Calculated properties

formula, space group, theory, result
Na2NpTaN4, P2/m, r²SCAN, "electrons per atom (filled shells, N 2p) 4.0; band centre from the valence band top (filled shells, N 2p) -3.30 eV"
monoclinic C34H28N4, "C2/m, No. 12", r2SCAN+rVV10, "electrons per atom (filled shells, C 2p) 2.8; band centre from the valence band top (filled shells, C 2p) -5.13 eV; electrons per atom (filled shells, H 1s) 0.7; band centre from the valence band top (filled shells, H 1s) -5.20 eV; electrons per atom (filled shells, N 2p) 3.4; band centre from the valence band top (filled shells, N 2p) -4.38 eV"